When InAlGaP<sub>2</sub>As in C2, no. 5 is calculated with LDA (remark: doubtful: it includes the strain energy of another functional's geometry), the ΔE<sub>mix</sub> vs. Imm2 InAl<sub>2</sub>P<sub>2</sub>As and Imm2 InGa<sub>2</sub>P<sub>2</sub>As is 1.626 meV/atom.